α-Al₂O₃, Cu_Al defect, q = -2, Cu displaced from the lattice site after relaxation
functional: HSE
smallest eigenvalue of the on-site force-constant matrix of Cu: 2.9 eV/Å²
intermediate principal value of the onsite force-constant tensor Φii of the copper atom: 12.9 eV/Å²
on-site spring constant k_max of copper in the direction of greatest stiffness: 12.9 eV/Å²

diamond-cubic Ge, Cu_Ge defect, in the q = -3 charge state
functional: r²SCAN
remark: sensitive to a small gap between the defect's levels
onsite force constant Φii of the copper atom along any direction: 9.7 eV/Å²

B1 MgO, Cu_Mg defect, in the q = -1 charge state
functional: GGA-PBEsol
onsite force constant Φii of the copper atom along any direction: 2.9 eV/Å²

zinc-blende InAs, Cuᵢ defect, in the q = +1 charge state
functional: GGA-PBEsol
remark: the host's gap nearly or wholly closes in this functional
smallest eigenvalue of the on-site force-constant matrix of Cu: 0.8 eV/Å²
intermediate principal value of the onsite force-constant tensor Φii of the copper atom: 3.7 eV/Å²
on-site spring constant k_max of copper in the direction of greatest stiffness: 3.7 eV/Å²

zinc-blende GaP (space group F-43m), Cu_Ga defect, in the q = -2 charge state
functional: r²SCAN
onsite force constant Φii of the copper atom along any direction: 6.8 eV/Å²

c-Si, Cuᵢ defect, in the q = +1 charge state
functional: r²SCAN
remark: rough, as an atom is too loosely held to be harmonic
onsite force constant Φii of the copper atom along any direction: 2.6 eV/Å²

4H-SiC (space group P6₃mc), Cu_C defect, 4H, Cu_C(k), q = +3, Cu atom relaxed off-site
functional: GGA-PBEsol
remark: from a small supercell, whose images affect the defect strongly
smallest eigenvalue of the on-site force-constant matrix of Cu: 6.1 eV/Å²
intermediate principal value of the onsite force-constant tensor Φii of the copper atom: 6.1 eV/Å²
on-site spring constant k_max of copper in the direction of greatest stiffness: 11.2 eV/Å²

monoclinic Ga₂O₃, Cu_Ga defect, uncharged, at the octahedral gallium position, 2 unpaired e⁻
functional: HSE
smallest eigenvalue of the on-site force-constant matrix of Cu: 15.9 eV/Å²
intermediate principal value of the onsite force-constant tensor Φii of the copper atom: 20.6 eV/Å²
on-site spring constant k_max of copper in the direction of greatest stiffness: 20.6 eV/Å²

C (space group Fd-3m), Cuᵢ defect, in the q = +1 charge state
functional: GGA-PBEsol
remark: from a small supercell, whose images affect the defect strongly; rough, as a distortion around the defect is nearly unstable
onsite force constant Φii of the copper atom along any direction: 33.3 eV/Å²

ZB GaAs, Cuᵢ defect, in the q = +1 charge state
functional: r²SCAN
remark: rough, as an atom is too loosely held to be harmonic
smallest eigenvalue of the on-site force-constant matrix of Cu: 0.6 eV/Å²
intermediate principal value of the onsite force-constant tensor Φii of the copper atom: 6.4 eV/Å²
on-site spring constant k_max of copper in the direction of greatest stiffness: 6.4 eV/Å²

zinc-blende Ge₀.₅Si₀.₅, Cu_Ge defect, ordered model, q = -1
functional: HSE
remark: rough, as its electronic state depends on the k-points; the force constants are rough
smallest eigenvalue of the on-site force-constant matrix of Cu: 6.0 eV/Å²
intermediate principal value of the onsite force-constant tensor Φii of the copper atom: 9.9 eV/Å²
on-site spring constant k_max of copper in the direction of greatest stiffness: 10.1 eV/Å²